Compound & Symmetry & Case & Theory & Remark & E − E(Immm) [meV per atom] \\
\hline
orthorhombic Pb₂S₃Sn & Immm & started as Imm2 & r2SCAN & doubtful: the cell's symmetry or starting geometry may have kept it from a lower structure & 0.00 \\